Si0.5Ge0.5(100)-(2×1), with one H on each dimer atom, surface Ge atom (bonded to H and 2 Ge, and to Al of the adsorbate; 0.3 Å above the adsorbate-free surface's top heavy atom) beside reacted Al(NMe2)3 (inserted into a surface Ge-Si bond), coverage 0.82 per nm²
functional: r²SCAN+rVV10
remark: one random arrangement of the alloy; other products may be lower
d(Ge–H): 1.55 Å
Ge–Ge bond length: 2.45 Å
germanium–aluminum bond distance to the adsorbate: 2.54 Å